With HSE06 (partly with r²SCAN force constants) + T-matrix and Boltzmann transport, we obtain for the Cd_Si defect in β-SiC (charge state +1, 3 unpaired electrons, free-carrier scattering neglected, defect concentration 1 × 10²⁰ cm⁻³) (remark: the same calculation in r2SCAN missed its lab check on dopants that give free carriers; the defect's scattering is probably a little low; leaves out scattering by the defect's spin or reorientation; may not be converged in the phonon mesh; from a small supercell, whose images affect the defect strongly) a phonon thermal conductivity at 300 K with defect-induced force-constant changes but no mass difference of 272 W/(m K).
Calculations on interstitial Co in Ta4N5 [I4/m] with r²SCAN yield a partial charge on cobalt from Bader analysis of 0.87 e, a Co site moment, m(Co) of 1.91 μ_B, a relaxation volume of 3.6 Å^3 and a minimum Co-N distance of 2.17 angstrom.
Calculations on an isolated slab of 6 cation layers cleaved from bulk Fm-3m fluorite CeO2 parallel to (100) (adsorbate density 1 H2O/29 Å² on each face) with r²SCAN+rVV10 (remark: not checked against measurements) yield an interlayer relaxation between cation layers 1 and 2 relative to the bulk (numbered from the surface, averaged over both faces) of -0.4 %, an interlayer relaxation between cation layers 2 and 3 relative to the bulk (numbered from the surface, averaged over both faces) of 0.1 % and an interlayer relaxation between cation layers 3 and 4 relative to the bulk (numbered from the surface, averaged over both faces) of 0.0 %.
With LAK on r²SCAN geometries, we obtain for an O atom (bonded to 2 In and 1 Zn; 3.04 Å from the defect) at an O vacancy (charge +2; the missing O was bonded to 3 In and 2 Zn; nearest metals In at 2.5 Å, In at 2.5 Å, Zn at 2.5 Å, In at 2.6 Å and Zn at 2.7 Å) in amorphous In-Zn oxide (In:Zn = 1:5) (remark: such values missed their lab check; a learned potential made the glass) a C_Q(¹⁷O) of 4.77 MHz.